Simulation summary

C in Fd-3m, Cr interstitial, neutral by DFT-PBEsol (remark: its small supercell probably lowers the symmetry; from a small supercell, whose images affect the defect strongly) => shortest Cr–C distance among the neighbors of Cr and of its initial site 1.73 angstrom, Cr–C distance for the 2nd to 3rd nearest C atoms among the neighbors of Cr and of its initial site 1.77 angstrom, Cr–C distance (4th nearest C among the neighbors of Cr and of its original site) 1.80 angstrom, Cr–C distance (5th nearest C among the neighbors of Cr and of its original site) 1.90 angstrom, Cr–C distance (6th nearest C among the neighbors of Cr and of its original site) 1.90 angstrom, Cr–C distance (7th nearest C among the neighbors of Cr and of its original site) 1.94 angstrom
slab model of the monoclinic ZrO2 (010) surface (P21/c, free-standing, 6 cation layers), with 1 × (O replaced by 2 Cl) on each face per 27 Å² cell by one-shot HSE06 on r²SCAN+rVV10 orbitals and geometries (remark: this method missed its lab check; the k-mesh can miss a band edge) => mean bulk-based ionization potential (IP) of the top and bottom surfaces 9.31 eV
Br adsorbed on clean Al(111), coverage 14.5 nm⁻², reaction Br(g) → Br(surface), 0.83 nm² cell by rev-vdW-DF2//r²SCAN+rVV10 (remark: r2SCAN+rVV10 missed its lab check; a rebuilt layer, which a real surface needn't reach) => average ΔE of reaction over the coverage range from zero to the present coverage -2.94 eV
the aqueous oxidation of the Ge-Si bond of Ge(OSiH3)2(SiH3)-SiH3 (a cluster model of SiGe under its native oxide) by HO2⁻, 3 further explicit waters, etchant at 1 mol/L, multistep oxidation by r²SCAN-D4/SMD//B3LYP-D4 (remark: this method missed its lab check; the change with temperature is unreliable; ωB97M-V's barriers for Ge and SiGe are far above those from measured etch rates) => log10 of the pseudo-first-order Eyring rate constant per bond in s⁻¹ at 80 °C and 1 mol/L etchant 8.5
3-layer MoS2 slab with the stacking sequence AbA-CaC-AbA, sites lettered from the bottom, anions in capitals, doped by two symmetric gates, carriers at 300 K, atoms held fixed, steps are vacuum above minus below, each extrapolated to the plane midway between the outermost atoms by rev-vdW-DF2 with spin-orbit coupling (remark: the same calculation in r2SCAN+rVV10 missed its lab check) => potential step at an electron density of 3×10¹³ cm⁻² 0.0 mV
gaseous NiCl2(PH3), name: dichloro(phosphine)nickel by ωB97X-D3(BJ) => zero point energy (ZPE) 0.808 eV, lowest harmonic wavenumber ν̃_min 24 cm⁻¹, highest harmonic vibrational frequency 2542 cm⁻¹
monoclinic HfO2(001) on amorphous SiO2, O atom (bonded to 2 Si at 1.61 to 1.62 Å with an angle of 129°; 4.8 Å from the defect's centre; 6.1 Å into the amorphous SiO2 from the interface) at interstitial H (charge -1; 5.2 Å into the amorphous SiO2 from the interface) in a stack by HSE06 ΔSCF (remark: atoms' shifts narrowly missed their lab check; one small model of the interface; includes this model's interface dipole) => EB(O 1s) − mean EB(O 1s, interior of defect-free monoclinic HfO2) 1.08 eV
N diffusion into the Ir(111) surface, the most weakly bound atom of an adsorbed layer of 5.2 N atoms/nm² (3 per cell), with the others left on the surface, from its most stable site up to 2.15 Å deep to that 2.15 to 4.3 Å deep by r²SCAN+rVV10 on rescaled rev-vdW-DF2 geometries (remark: not checked against measurements) => overall activation energy (no ZPE) 3.16 eV